Simulation summary

Formula & Space group & Method & Computed E_g [eV] & experiment \\
\hline
SiO2 & I41/amd & HSE06@PBE & 8.17 & SiO2 (quartz, P3121): band gap 9.0 eV (approximate) \\